DFT results

Formula; Symmetry; Case; measured; Method; Remark; Result
rhombohedral Ga2NP; R3m, #160; -; -; LDA; -; formation energy -0.4 eV/atom
tetragonal YMgCa2; P4mm, #99; -; -; PET-OMAD-S (machine-learned potential); -; "elastic constant C44 21.38 GPa; Poisson's ratio (Hill average) 0.283; longitudinal speed of sound in a polycrystal 4.112 km/s; transverse speed of sound in a polycrystal 2.260 km/s; elastic Debye temperature 233.8 K"
trigonal Ga3As2Sb; P31m, #157; -; -; r²SCAN; -; formation energy -0.3 eV/atom
trigonal Al3In3P5As; P3m1, #156; -; -; r²SCAN; -; mean electron effective mass 0.41 m_e
monoclinic SnZnLi2S2Se2; C2, #5; -; -; r²SCAN; -; highest zone-centre vibration of the computed cell 379.9 cm⁻¹
trigonal AlNb2TiC2; P3m1, #156; -; -; HSEsol; -; density of states within about 0.4 eV of the Fermi level 0.281 states/eV per atom
cubic RuLaNaH6; F-43m, #216; -; -; r²SCAN; -; "lattice constant a 7.292 Å; density 4.608 g/cm³; mean distance to the nearest neighbour 1.900 Å; shortest distance from Na to its first shell of neighbours 2.581 Å; longest distance from Na to its first shell of neighbours 2.581 Å"
tetragonal Ag2YLa; P4/mmm, #123; -; -; PET-OMat-S (machine-learned potential); -; lowest optical phonon at the zone centre (negative if imaginary) 63.33 cm⁻¹
chalcopyrite silver aluminum disulfide; I-42d, #122; -2% [001] uniaxial strain; unstrained AgAlS2 (chalcopyrite, I-42d): band gap 3.13 eV; GGA-PBEsol; -; calculated smallest direct gap 1.839 eV
trigonal RuSrTeO6; P312, #149; -; -; GGA-PBEsol; -; formation energy -1.6 eV/atom
MgPdZn2; I4/mmm; -; -; GGA-PBEsol; -; bulk modulus 108 GPa
L12 SnNi3; Pm-3m, #221; ε_biax = +1.5% in the (001) plane; -; HSE; -; lowest optical phonon at the zone centre (negative if imaginary) 134.3 cm⁻¹
elpasolite CuNaK2F6; -; -; -; HSE; -; net magnetic moment 0.2 μB/atom
orthorhombic tantalum digermanide; Fddd, #70; -; -; r²SCAN; -; density of states within about 0.2 eV of the Fermi level 0.302 states/eV per atom
tetragonal SnNi2Ag; P4/mmm, #123; -; -; LDA; -; formation energy -0.1 eV/atom
Sr3VPO8; R3m; at 2.5 GPa; -; PET-OMAD-S (machine-learned potential); -; lowest optical phonon at the zone centre (negative if imaginary) -38.59 cm⁻¹
orthorhombic MgScTiCSn; Pmmm, #47; -; -; BEEF-vdW; -; "density of states within about 0.4 eV of the Fermi level 0.598 states/eV per atom; energy of mixing from MgSc2CSn and MgTi2CSn in the P4/mmm structure 17.51 meV/atom"
orthorhombic NbTaZr2Ge2; Immm, #71; ε_biax = +3% in the (001) plane; -; HSE; -; volume 19 Å³/atom
trigonal Sn2ZrSe4Te2; P3m1, #156; ε_biax = +0.75% in the (0001) plane; -; rVV10; -; "density of states within about 0.2 eV of the Fermi level 0.234 states/eV per atom; energy relative to the unstrained cell 0.790 meV/atom; mean in-plane stress, positive in tension 0.619 GPa"
orthorhombic AlBAsSb; Pmm2, #25; ε_biax = +1% in the (001) plane; -; PET-MAD-S 1.6 (machine-learned potential); -; volume 21 Å³/atom
orthorhombic PtRh2; Immm, #71; -; -; HISS; -; "density of states within about 0.2 eV of the Fermi level 1.015 states/eV per atom; mean Fermi velocity 5.380 10⁵ m/s"
monoclinic CaSrO4; C2, #5; -; -; r²SCAN; -; "lowest optical phonon at the zone centre (negative if imaginary) 130.9 cm⁻¹; mean lattice thermal conductivity at 300 K 5.933 W/(m K); mean lattice thermal conductivity at 300 K with a single isotope of each element 5.955 W/(m K)"
cubic PtTiSi; F-43m, #216; ε_biax = +2% in the (110) plane; -; HSE; -; calculated band gap 1.4 eV
AgCu; Pm-3m; -; -; GGA-PBEsol; -; formation energy 0.1 eV/atom
rhombohedral GaHf2Si3; R-3m, #166; -; -; GGA-PBEsol; -; "lowest optical phonon at the zone centre (negative if imaginary) 83.87 cm⁻¹; resistivity from phonons at 300 K (in the basal plane) 42.89 μΩ cm; resistivity from phonons at 300 K (along c) 51.23 μΩ cm; electron-phonon coupling constant λ 1.096; electrons' mean free path at 300 K 2.595 nm"
Mo2AlC; R-3m; on the lattice of Ti2AlC; -; r²SCAN; without LO-TO splitting; highest zone-center phonon frequency 601 cm-1
triclinic In2AgNaSe3Te; P1, #1; -; -; GGA-PBEsol; -; "transverse speed of sound in a polycrystal 1.387 km/s; elastic Debye temperature 149.6 K"
WC-type zirconium monotelluride; -; +0.75% [11-20] uniaxial strain; -; CHGNet 0.3.0 (machine-learned potential); "doubtful: it relaxed to a cell whose proportions differ from the given one's by over 8%; without LO-TO splitting"; highest zone-center phonon frequency 151 cm-1
tetragonal Al6AuBa; P4/mmm, #123; -; -; r²SCAN; -; formation energy -0.4 eV/atom
tetragonal CuNi2Ta; I-4m2, #119; -; -; r²SCAN+rVV10; -; formation energy -0.1 eV/atom
orthorhombic HfY3N4; Cmmm, #65; -; -; GGA-PBEsol; -; bulk modulus 199 GPa
monoclinic K2RbCsO4; C2, #5; -; -; r²SCAN; -; "mean distance from Cs to its 6 nearest neighbours 2.923 Å; mean distance from Rb to its 6 nearest neighbours 2.809 Å"